Simulation summary

InGa2Al4N7 [R3m, no. 160], neutral Vac_Ga (site 1 of 2), supercell size: 42 atoms | r²SCAN | net spin moment of the cell 3 μB | largest spin moment on one atom 0.595 μB
cubic Y2O3 [Ia-3, no. 206], Nb_Y (site 1 of 2), substituted fraction x = 1/16 | r²SCAN | net spin moment of the cell 2 μB
Zn4O3S [I-42m, no. 121], As_S, substituted fraction x = 1/4 | GGA-PBEsol (remark: doubtful) | net spin moment of the cell 0.332 μB | largest spin moment on one atom 0.092 μB
MgSeO4 [I-4, no. 82], As_O, substituted fraction x = 1/16 | GGA-PBEsol | net spin moment of the cell 1 μB | largest spin moment on one atom 0.395 μB
NbCoNiAl [F-43m, no. 216], neutral Al_Ni, supercell size: 32 atoms | GGA-PBEsol (remark: doubtful) | net spin moment of the cell 3.427 μB
In3AlAs4 [P-4m2], neutral In-on-As antisite (next to 2 Al and 2 In), 32-atom cell | GGA-PBEsol | net spin moment of the cell 0.092 μB | largest spin moment on one atom 0.013 μB
ScVPd14 [P4/mmm, no. 123], neutral Va_Pd (site 3 of 5), supercell size: 32 atoms | r²SCAN (remark: doubtful) | net spin moment of the cell 2.496 μB
TlSnCl3 [R3c, no. 161], neutral Sn_Tl, supercell size: 30 atoms | LDA | net spin moment of the cell 1 μB | largest spin moment on one atom 0.267 μB